{"formula": "(010)-oriented monoclinic Zn₃NiPt surface", "sg": "C2/c", "case": "13.6 Å film", "xc": "r2SCAN", "surface energy per unit area [J m⁻²]": 1.05}
{"formula": "(101̄0)-oriented rhombohedral NiPd₅ surface", "sg": "R32", "case": "6.7 Å film", "xc": "PBEsol", "D(E) averaged from about 0.2 eV below to about 0.2 eV above EF [states/eV per atom]": 1.605, "largest on-site spin moment [μ_B]": 1.030}
{"formula": "Rh5Si3", "sg": "Pbam", "case": "(010) surface, 15.2 Å film", "xc": "OFR2", "work function Φ [eV]": 4.32}
{"formula": "InGa2P3", "sg": "C2", "case": "(100) surface, 17.7 Å film", "xc": "MACE-MPA-0 (machine-learned potential)", "surface energy per unit area [J m⁻²]": 0.65}
{"formula": "(100)-oriented monoclinic CaK₂Br₄ surface", "sg": "C2/m", "case": "12.2 Å film", "xc": "PET-OMat-S (machine-learned potential)", "surface energy per unit area [J m⁻²]": 0.11}
{"formula": "hexagonal AlPdGd", "sg": "P6̄2m", "xc": "HSE06", "net spin moment [μ_B/atom]": 2.46}
{"formula": "Ta3W2", "sg": "I4/mmm", "case": "Nb substituting for W, 1 in 10", "xc": "PET-MAD-S 1.6 (machine-learned potential)", "energy of substitution [eV]": 0.19}
{"formula": "tetragonal IrFe₄", "sg": "I4/m", "xc": "PET-OMat-S (machine-learned potential)", "heat of formation [eV atom⁻¹]": -0.04}